First-principles data

MACE-MPA-0 (machine-learned potential) run on tetragonal Zn2PbSe4 (space group No. 82) finished: heat of formation = -0.4 eV per atom
r2SCAN meta-GGA run on cubic Rb3TaSe4 (space group No. 217) finished: reciprocal of the direction-averaged inverse hole effective mass = 1.271 mₑ
GGA-PBEsol run on rhombohedral GaAl4AsSb4 (space group No. 160) finished: average volume per atom = 28 Å³/atom
GGA-PBEsol run on rhombohedral FeCo4Ga3 (space group No. 166), biaxially strained by -2% in the (0001) plane finished: net magnetic moment μ = 0.6 Bohr magnetons per atom
r2SCAN meta-GGA run on tetragonal Sr2Ag2MnO2Se2 (space group No. 139) finished: C13 = 44.57 GPa, C33 = 91.06 GPa, C44 = 30.98 GPa, largest atomic spin magnetic moment = 4.097 μB, Poisson's ratio νH in the Hill approximation = 0.281, polycrystalline longitudinal sound velocity = 4.343 km/s
GGA-PBEsol run on orthorhombic PdNiCuSn (space group No. 47) finished: average volume per atom = 14 Å³/atom
AM05 run on rhombohedral Co3Ni (space group No. 166), biaxially strained by -1.5% in the (0001) plane finished: net magnetic moment μ = 1.3 Bohr magnetons per atom
HSE03 run on trigonal In2SbTe3 (space group No. 164) finished: theoretical Eg = 0.0 eV